LuScV2O8 in I-4
functional: DFT-r2SCAN
energy of mixing from ScVO4 and LuVO4 in the I41/a structure: 6.097 meV/atom